Computed values

NaCl-type MgO with 4 Be substituted for Mg per 16 formula units, single SQS, (001) film under +2% biaxial strain, space group P1, pseudocubic axes a ≤ b
functional: DFT (PBEsol)
remark: the same calculation in PBEsol on the r2SCAN+rVV10 structure missed its lab check
optical permittivity along a: 3.21
optical permittivity along b: 3.22
optical permittivity along c: 3.17

wurtzite gallium(III) nitride (P63mc, #186), Cd_Ga, total magnetic moment 1 μB for q = 0 and 0 μB for q = -1
functional: HSE06 hybrid DFT
remark: from an extrapolated curve; such values missed their lab check
relaxation energy (charge 0, from the geometry of charge -1): 0.32 eV
Huang Rhys factor (charge 0, from the geometry of charge -1): 7.2

monoclinic (P21/c) Hf0.5Zr0.5O2 with Ba on 3.12% of the cation sites and compensating vacancies on 1.56% of the O sites, clamped to the polar phase's (111) plane at -1% biaxial strain, in its own lowest orientation, one quasi-random Zr16Hf15BaO63 cell
functional: r2SCAN+rVV10
remark: the monoclinic phase is strongly distorted
mean Bader charge of Ba: 1.54 e
mean Bader charge of Hf: 2.72 e
mean Bader charge of Zr: 2.69 e
mean Bader charge of O: -1.35 e

reaction Al(CH3CH(CH2)CH3)3Br* → Al(CH3CH(CH2)CH3)2Br* + CH3CH(CH2)CH3* on Al-terminated γ-TiAl(110)
functional: optB88-vdW//rev-vdW-DF2
remark: the same calculation in rev-vdW-DF2 missed its lab check; no saddle was found on the path
energy of the proposed path's top above the adsorbed reactant: 0.43 eV

amorphous In-Zn oxide (In:Zn = 1:3), Zn atom (bonded to 4 O and 1 H; to 5 O without the defect; 1.86 Å from the defect) at interstitial H (charge -1; as H on metal; nearest metals Zn at 1.6 Å, Zn at 1.9 Å, In at 2.9 Å, Zn at 3.0 Å and Zn at 3.0 Å)
functional: r2SCAN meta-GGA
remark: such values missed their lab check; a learned potential made the glass; usually not the lowest form at this charge
quadrupole coupling C_Q of ⁶⁷Zn: -3.6 MHz
field-gradient asymmetry η: 0.17

beta-gallium(III) oxide, (O_i–O_i) defect complex, most stable geometry for each charge state
functional: DD-r2SCAN
remark: not checked against measurements
lowest principal value of the elastic dipole (positive if it expands the crystal) (charge -2, Fermi level at the valence band top): 7.9 eV
middle principal value of the elastic dipole (positive if it expands the crystal) (charge -2, Fermi level at the valence band top): 18.8 eV
highest principal value of the elastic dipole (positive if it expands the crystal) (charge -2, Fermi level at the valence band top): 28.3 eV

amorphous Al2O3 surface with an OH density of 7.2 nm⁻², dicarbonyl(methylcyclopentadienyl)(nitrosyl)molybdenum adsorbed on a full inhibitor layer of aniline (bound by aniline + OH* → C6H6N* + H2O; 4.5 per nm²), less one molecule per cell,, 1.11 nm² periodic slab model
functional: transition-state theory on r2SCAN+rVV10
remark: not checked against measurements; one patch of a glass that a learned potential made; the slab has a lower form; with estimated vibrations
Arrhenius activation energy of molecular desorption (250 °C): 0.53 eV
log10 of the prefactor of molecular desorption in s⁻¹ (250 °C): 17.9
log10 of the rate constant of molecular desorption in s⁻¹ (150 °C): 11.6
log10 of the rate constant of molecular desorption in s⁻¹ (250 °C): 12.8

(110) surface of silicon with every outermost atom terminated by a single fluorine atom, etch step (*Si)(*SiF)2SiF + HF(g) → (*Si)(*SiF)SiF2 + *SiHF (HF breaking the Si-Si chain bond), lateral cell size: 1.25 nm²
functional: RPBE//r2SCAN+rVV10
remark: not checked against measurements
adsorption energy before reaction (negative if bound): 0.06 eV
reaction energy (from the separated reactants to the product): 0.41 eV

amorphous In-Ga-Zn-O (In:Ga:Zn = 2:1:2), O atom (bonded to 1 In and 2 Zn; to 1 In, 1 Ga and 2 Zn without the defect; 2.02 Å from the defect) at an O vacancy (charge +2; the missing O was bonded to 3 In and 1 Zn; nearest metals In at 2.1 Å, Zn at 2.1 Å, In at 2.3 Å, In at 2.7 Å and In at 3.3 Å)
functional: r2SCAN meta-GGA
remark: such values missed their lab check; a learned potential made the glass
quadrupole coupling C_Q of ¹⁷O: 5.75 MHz
field-gradient asymmetry η: 0.74

Ti(NH2)F* dissociation to Ti(NH2)* + F* on the TiN(100) surface exposing both N and Ti
functional: r2SCAN+rVV10//rev-vdW-DF2
remark: this method puts whole depositions too far uphill
reaction energy (each species adsorbed separately): 1.51 eV

pristine Mo(110) after an uptake of 4.8 H atoms nm⁻², recoil ejection of H from the surface, PKA: outermost H with 3 H–Mo bonds to the surface, direction: outward normal, cell: 0.84 nm², temperature: 0 K
functional: r2SCAN+rVV10 on r2SCAN geometries
remark: the same calculation in r2SCAN missed its lab check on differences between elements' cohesive energies
frozen-atom removal energy (to take neutral H far away with every atom frozen): 3.19 eV

non-crystalline In-Ga oxide of metal composition In:Ga = 1:2, O atom (bonded to 1 In and 3 Ga; 3.87 Å from the defect) at an O vacancy holding two H (charge 0; as two H on metals; the missing O was bonded to 1 In and 2 Ga; nearest metals Ga at 1.9 Å, In at 2.4 Å, In at 3.1 Å, Ga at 3.3 Å and Ga at 3.4 Å)
functional: LAK on r2SCAN geometries
remark: such values missed their lab check; a learned potential made the glass; includes a lasting rearrangement of the glass
quadrupole coupling C_Q of ¹⁷O: -2.93 MHz

hydrogen interstitial defect in a-Ga-Zn-O, Ga/Zn = 1/5, 150-atom cell, configuration 3, Fermi energy at the conduction band edge, ½H2 reference
functional: HSE06 hybrid DFT
remark: a learned potential made the glass; the activation energy is too high, to judge by measurements
lowest formation energy plus long-range migration barrier (charge +1): 0.38 eV

MgCp2 adsorbed on amorphous SiO2 with 4.1 Si-CH3 per nm², molecular adsorbate, areal density 0.69 nm⁻²
functional: RPBE-D3//r2SCAN+rVV10
remark: not checked against measurements; one small patch, and a learned potential made the glass
adsorption energy (negative if bound): -0.54 eV

Σ43 (335)[1-10] symmetric tilt grain boundary in CsCl-type RhAl
functional: RPBE
remark: not checked against measurements
work of separation: 2.66 J/m²

amorphous In-Ga-Zn-O (In:Ga:Zn = 5:1:3), O atom (neighbours In at 2.10 Å (which has 4 O), In at 2.10 Å (5 O), Zn at 2.12 Å (4 O), In at 2.18 Å (5 O); 2.77 Å from the defect) at an O vacancy (charge +1; the missing O was bonded to 4 In; nearest metals In at 1.9 Å, In at 2.1 Å, In at 2.1 Å, In at 2.5 Å and Zn at 3.2 Å)
functional: HSE06 on r2SCAN geometries
remark: a learned potential made the glass; the structure isn't a minimum in HSE06; it may ionize in a larger cell; this form is never the stable one in HSE06
net s spin on the atom (in its PAW sphere): 0.008 electrons
net p spin on the atom (in its PAW sphere): 0.047 electrons